Calculated properties

gallium nitride (GaN), P-P pair (P_{N}–P_{N}), charge +1, spin 1/2, about Cs symmetry, nucleus: Ga with 3 N at 1.92 Å and 1 P at 2.29 Å, 2.29 Å from the atom with the most spin, mean of 2 alike | DFT-HSE06 (remark: this charge is never the stable one) | CQ(⁶⁹Ga): 26.3 MHz | asymmetry parameter of the electric-field-gradient (EFG) tensor: 0.10 | atomic spin population (Voronoi partitioning): 0.055 electrons | l = 0 projected spin population in the atom's PAW sphere: 0.003 electrons | l = 1 component of the spin population in the atom's PAW sphere: 0.031 electrons | d contribution to the site's PAW-sphere spin magnetisation: 0.011 electrons